| Crystal | Space group | System | Functional | (010) surface energy γ for the lowest-energy termination at the tantalum-rich limit [J/m^2] |
|---|---|---|---|---|
| orthorhombic tantalum monoboride (TaB) | Cmcm | face: (0 1 0), rich: Ta | r2SCAN | 3.31 |